{"compound": "RbNiGeO4", "space_group": "P2_1/m", "method": "r2SCAN", "heat of formation [eV per atom]": -1.62}
{"compound": "Cs2NbOCl5", "space_group": "I4mm", "method": "r²SCANh", "heat of formation [eV per atom]": -2.15}
{"compound": "AlO(OH) (aluminum oxyhydroxide)", "space_group": "Pmn2_1", "method": "PBE0", "heat of formation [eV per atom]": -2.37, "experiment": "AlO(OH) (boehmite, Cmcm): formation enthalpy -1000 kJ/mol (298 K)"}
{"compound": "Cu2SiSe3", "space_group": "Imm2", "method": "HSE06", "heat of formation [eV per atom]": -0.41}
{"compound": "Pr2PdSb4", "space_group": "P-4m2", "method": "PBEsol", "heat of formation [eV per atom]": -0.85}
{"compound": "Sc4Ta3N5", "space_group": "P-3m1", "method": "PBEsol", "heat of formation [eV per atom]": -1.64}
{"compound": "Rb2BeF4 (rubidium tetrafluoroberyllate)", "space_group": "Pnma", "method": "r2SCAN", "heat of formation [eV per atom]": -3.31}
{"compound": "CsAcCdTe3", "space_group": "Cmcm", "method": "r2SCAN", "heat of formation [eV per atom]": -1.40}
{"compound": "TiMnRh2", "space_group": "P4/mmm", "method": "r2SCAN", "heat of formation [eV per atom]": -0.75}
{"compound": "Na5Co7F24", "space_group": "P-1", "method": "r²SCAN+U", "heat of formation [eV per atom]": -2.46}
{"compound": "Cu3O4", "space_group": "P2_1/c", "method": "r2SCAN", "heat of formation [eV per atom]": -0.67}
{"compound": "LiTlO", "space_group": "R-3m", "method": "rev-vdW-DF2", "heat of formation [eV per atom]": -1.29}
{"compound": "filled skutterudite NpFe4P12", "method": "r2SCAN", "heat of formation [eV per atom]": -0.57}
{"compound": "VTeSe", "space_group": "P3m1", "method": "r2SCAN", "heat of formation [eV per atom]": -0.65}
{"compound": "NbCuAl", "space_group": "Cmcm", "method": "PBE", "heat of formation [eV per atom]": -0.32}
{"compound": "CsCl-type CsI", "space_group": "Pm-3m", "method": "PBE", "heat of formation [eV per atom]": -1.54, "experiment": "formation enthalpy -83.91 kcal/mol (298 K)"}